Calculated properties

[r2SCAN] chalcopyrite CuBS₂, (103) facet, terminated by half a plane of S, with Cu beneath: mean specific surface energy = 0.63 J m⁻², filled surface-state position with respect to the VB maximum = 0.10 eV, depth of empty surface states below the conduction band minimum = 0.66 eV, average isotropic surface stress (positive = tensile) = 0.4 N/m
[r2SCAN] Sc₃HfCo₄ (Pmmm, No. 47), (011) facet, ScCo-terminated, with HfCo beneath and, on the other side, ScCo-terminated, with ScCo and HfCo beneath: mean specific surface energy = 2.22 J m⁻², average isotropic surface stress (positive = tensile) = 1.1 N/m
[r2SCAN] Zr8C3N2 (C2/m), (001) surface, ending in 4 Zr over C2N2 and, on the other side, ending in C over 4 Zr: mean specific surface energy = 2.30 J m⁻², average isotropic surface stress (positive = tensile) = 1.4 N/m
[r2SCAN] half-Heusler NiZnSb, (100) facet, ZnSb-terminated, with Ni beneath and, on the other side, Ni-terminated, with ZnSb beneath: mean specific surface energy = 1.31 J m⁻², average isotropic surface stress (positive = tensile) = 0.5 N/m
[r2SCAN] La₅Ru₁₉P₁₂ (P-62m, No. 189), (21-30) facet, RuP-terminated, with LaRuP beneath and, on the other side, LaRu-terminated, with LaP beneath: mean specific surface energy = 1.87 J m⁻², average isotropic surface stress (positive = tensile) = 1.1 N/m
[r2SCAN] BaGe₇P₁₂ (R-3, No. 148), (11-20) facet, Ge-terminated, with P beneath and, on the other side, P-terminated, with P and BaGe beneath: mean specific surface energy = 0.71 J m⁻², depth of empty surface states below the conduction band minimum = 0.59 eV, average isotropic surface stress (positive = tensile) = 1.1 N/m
[r2SCAN] Y₃PdPt₂In₃ (P-62m, No. 189), (11-20) facet, terminated by half a plane of In, with 2 In beneath and, on the other side, terminated by half a plane of In, with 2 Y beneath: mean specific surface energy = 1.38 J m⁻², average isotropic surface stress (positive = tensile) = 1.2 N/m
[r2SCAN] Hf₃NbO (Pm-3m, No. 221), (100) facet, HfNb-terminated, with Hf₂O beneath and, on the other side, Hf₂O-terminated, with HfNb beneath: mean specific surface energy = 1.87 J m⁻², average isotropic surface stress (positive = tensile) = 3.1 N/m
[r2SCAN] Ba₄Au₃Si₂₀ (Pm-3n, No. 223), (110) facet, BaAu-terminated, with Si beneath and, on the other side, Si-terminated, with 2 Si beneath: mean specific surface energy = 0.94 J m⁻², average isotropic surface stress (positive = tensile) = -0.1 N/m
[r2SCAN] ScGeO (P4/nmm, No. 129), (001) facet, Sc-terminated, with 2 O beneath and, on the other side, terminated by 2 Ge, with Sc beneath: mean specific surface energy = 1.45 J m⁻², average isotropic surface stress (positive = tensile) = -0.6 N/m
[r2SCAN] HgZnS₂ (Pmc2₁, No. 26), (100) facet, HgS-terminated, with ZnS beneath and, on the other side, ZnS-terminated, with HgS beneath: mean specific surface energy = 0.32 J m⁻², average isotropic surface stress (positive = tensile) = 0.2 N/m
[r2SCAN+rVV10] Ag₂HgGeTe₃S (Cm, No. 8), (110) facet, terminated by half a plane of Hg, with Te beneath: mean specific surface energy = 0.37 J m⁻², average isotropic surface stress (positive = tensile) = 0.1 N/m
[r2SCAN+U] Mn₃WO₆ (R-3, No. 148), (02-21) facet, O-terminated, with Mn₂O beneath and, on the other side, O-terminated, with W beneath: mean specific surface energy = 1.09 J m⁻², filled surface-state position with respect to the VB maximum = 0.52 eV, depth of empty surface states below the conduction band minimum = 0.30 eV, average isotropic surface stress (positive = tensile) = 0.1 N/m
[r2SCAN] Fe₆Ge₅ (C2/m, No. 12), (001) facet, terminated by half a plane of Fe, with 2 Ge beneath: mean specific surface energy = 1.32 J m⁻², average isotropic surface stress (positive = tensile) = 0.9 N/m
[r2SCAN+rVV10] HgCdTeSe (R3m), (0001) surface, ending in half a plane of Hg over Se and, on the other side, ending in half a plane of Hg over Te: mean specific surface energy = 0.70 J m⁻², average isotropic surface stress (positive = tensile) = 1.2 N/m
[r2SCAN] SrAg₂Al₃ (P6/mmm, No. 191), (10-11) facet, terminated by half a plane of Ag, with Al beneath and, on the other side, terminated by half a plane of Ag, with SrAl₂ beneath: mean specific surface energy = 1.14 J m⁻², average isotropic surface stress (positive = tensile) = 0.9 N/m
[r2SCAN] CaCo₂GeSi (I4mm, No. 107), (101) facet, Co-terminated, with Ge beneath and, on the other side, Ca-terminated, with Co beneath: mean specific surface energy = 1.91 J m⁻², average isotropic surface stress (positive = tensile) = 0.8 N/m
[r2SCAN] TaNb2Ir (P42/mmc), (100) surface, ending in Nb over Ta2Ir and, on the other side, ending in Nb2Ir over Nb: mean specific surface energy = 2.84 J m⁻², average isotropic surface stress (positive = tensile) = 3.4 N/m
[r2SCAN] Co₃Pt₅ (P4/mmm, No. 123), (001) facet, Pt-terminated, with Co, Pt and Pt beneath and, on the other side, Pt-terminated, with Co, Pt and Co beneath: mean specific surface energy = 1.63 J m⁻², average isotropic surface stress (positive = tensile) = 2.0 N/m
[r2SCAN] MnPt₂Cu (P4/mmm, No. 123), (001) facet, MnCu-terminated, with 2 Pt beneath and, on the other side, terminated by 2 Pt, with MnCu beneath: mean specific surface energy = 2.07 J m⁻², average isotropic surface stress (positive = tensile) = 1.8 N/m
[r2SCAN] Mg2Ni3Ga (R-3m), (10-11) surface, ending in half a plane of Mg over Ni and, on the other side, ending in half a plane of Mg over Ni2Ga: mean specific surface energy = 1.71 J m⁻², average isotropic surface stress (positive = tensile) = 0.9 N/m
[r2SCAN] Y₇Pt₂Se₂ (Imm2, No. 44), (010) facet, Y-terminated, with Y and Y beneath and, on the other side, YSe₂-terminated, with Y beneath: mean specific surface energy = 0.90 J m⁻², average isotropic surface stress (positive = tensile) = 0.4 N/m
[r2SCAN] La₂PdPtZn₄ (Amm2, No. 38), (001) facet, La-terminated, with 2 Zn and Pd beneath and, on the other side, La-terminated, with 2 Zn and Pt beneath: mean specific surface energy = 1.05 J m⁻², average isotropic surface stress (positive = tensile) = 1.2 N/m
[r2SCAN] SmRh₃C (Pm-3m, No. 221), (110) facet, SmRhC-terminated, with 2 Rh beneath and, on the other side, terminated by 2 Rh, with SmRhC beneath: mean specific surface energy = 2.13 J m⁻², average isotropic surface stress (positive = tensile) = 2.7 N/m